Calculated properties

| Crystal | Symmetry | Theory | Result |
|---|---|---|---|
| YAu2Al3 | P6/mmm | PET-OMAD-S (machine-learned potential) | shear modulus (Hill average) 54.02 GPa; Young's modulus (Hill average) 138.7 GPa; elastic constant C11 164.2 GPa; elastic constant C12 62.46 GPa; elastic constant C13 75.26 GPa; elastic constant C33 220.1 GPa |
| FePtCu2 | P4mm | LDA | density of states within about 0.2 eV of the Fermi level 0.672 states/eV per atom; mean Fermi velocity 4.125 10⁵ m/s; spin polarisation near the Fermi level -42.87 %; largest spin moment on one atom 2.624 μB |